{"compound": "CaCrCoC2", "space_group": "I-4m2", "method": "PBEsol", "formation energy [eV/atom]": -0.13}
{"compound": "Zn2HfSnO6", "space_group": "R3", "method": "r2SCAN", "formation energy [eV/atom]": -2.37}
{"compound": "Zr3Ti3Sn2Pb", "space_group": "P-62m", "method": "PBEsol", "formation energy [eV/atom]": -0.41}
{"compound": "In4GaP3As2", "space_group": "Cm", "method": "PET-MAD-S 1.6 (machine-learned potential)", "formation energy [eV/atom]": -0.39}